- defect complex of Al_In and F near the interface of amorphous HfO2 on amorphous In2O3, distance from interface 1 into the amorphous In2O3: 6.7 Å: HSE06 (remark: one site in one model; this method missed its lab check) isotropic O-17 hyperfine coupling of the atom with the most spin (charge state 0) -60.7 MHz
- substitutional Al on the Si site near the interface of SiO2 on the polar faces of Al0.25Ga0.75N, a-SiO2/Al0.25Ga0.75N(000-1) N-face, interface 2, 1.3 Å into the a-SiO2, site bonded to 1 N and 3 O: HSE06 (remark: one site in one model; this method missed its lab check) isotropic O-17 hyperfine coupling of the atom with the most spin (charge state 0) -60.1 MHz
- interstitial O near the interfaces of HfO2 over SiO2 on Si(110), 1.6 Å into the amorphous HfO2 from interface 3, the second interface of SiO2 with HfO2, bonded to 2 Hf + 1 O at charge 0, bonded to 3 Hf at charge -2: HSE06 (remark: one site in one model; its depth differs with its charge; this method missed its lab check) isotropic O-17 hyperfine coupling of the atom with the most spin (charge state -1) -47.3 MHz